Computed values

Bi(SeO3)Br (P212121) / r²SCAN / average QTAIM charge of Bi: 1.94 e / average QTAIM charge of Se: 2.07 e / average QTAIM charge of Br: -0.56 e / average QTAIM charge of O: -1.15 e
yttrium nickel ruthenium germanide (Y2Ni3RuGe4) (P-4m2) / r²SCAN / average QTAIM charge of Y: 1.75 e / average QTAIM charge of Ni: -0.53 e / average QTAIM charge of Ru: -0.66 e / average QTAIM charge of Ge: -0.31 e
zirconium molybdenum boride (ZrMoB2) (Amm2) / r²SCAN / average QTAIM charge of Zr: 1.57 e / average QTAIM charge of Mo: 0.34 e / average QTAIM charge of B: -0.96 e
intermetallic NbVCr (Imma) / r²SCAN / average QTAIM charge of Nb: 0.61 e / average QTAIM charge of V: 0.12 e / average QTAIM charge of Cr: -0.72 e
RbYPo2 (R-3m) / r2SCAN+rVV10 / average QTAIM charge of Rb: 0.76 e / average QTAIM charge of Y: 1.82 e / average QTAIM charge of Po: -1.29 e
nickel ruthenium phosphide (NiRu4P3) (P6_3mc) / r²SCAN / average QTAIM charge of Ni: 0.16 e / average QTAIM charge of Ru: 0.07 e / average QTAIM charge of P: -0.14 e
SnBSe3 (P1) / r2SCAN+rVV10 / average QTAIM charge of Sn: 0.91 e / average QTAIM charge of B: 0.79 e / average QTAIM charge of Se: -0.56 e
intermetallic Sc12Co6In (Im-3) / r²SCAN / average QTAIM charge of Sc: 1.26 e / average QTAIM charge of Co: -1.90 e / average QTAIM charge of In: -2.62 e